Computed values

Formula, Space group, System, Functional, Remark, Result, expt.
monoclinic Bi2Ni(001) surface, C2/m, thickness t = 10.9 Å, LDA, doubtful: it includes the strain energy of another functional's geometry, surface energy per unit area 0.50 J/m^2, -
rhombohedral NbNaS3, R3m, -, PET-OMat-S+D3(BJ) (machine-learned potential), -, volume 22.8 Å³/atom, -
FeCoNi6, P4/mmm, -, PBEsol, -, electronic density of states near the Fermi level (within about 0.4 eV) 1.149 states/eV per atom; spin polarization near the Fermi level -67.69 %; largest single-site spin moment (m_max) 2.797 μB, -
orthorhombic CuNi2Co2(001) surface, Immm, thickness t = 6.2 Å, PBEsol, -, electronic density of states near the Fermi level (within about 0.2 eV) 1.273 states/eV per atom; spin polarization near the Fermi level -76.49 %; largest single-site spin moment (m_max) 1.853 μB, -
tetragonal HgTe, I-4m2, -, PBEsol, -, unit-cell parameter a 5.873 angstrom; c-axis length 3.081 angstrom; crystallographic density D_x 10.26 g/cm^3; ⟨d_NN⟩ 3.036 angstrom; smallest interatomic separation 3.036 angstrom, "HgTe (F-43m): density = 8.079 g/cm³ (single crystal, 290 K)"
rocksalt PbS(110) surface, -, thickness t = 12.7 Å, PBE, -, ⟨d_NN⟩ 2.778 angstrom; film thickness (nucleus to nucleus) 10.79 angstrom; smallest interatomic separation 2.762 angstrom, -
triclinic ordered Hf0.75Zr0.25S1.75Se0.25, P1, "Hf-site vanadium (site 2 of 3), 1 out of 6", PBEsol, doubtful, net μ_spin per cell 1.004 μB; largest single-site spin moment (m_max) 1.085 μB, -
orthorhombic ordered Cd0.8Zn0.2S0.4Se0.6(100) surface, Imm2, thickness t = 8.3 Å, PBE+D3(BJ), -, computed band gap E_g 1.65 eV, -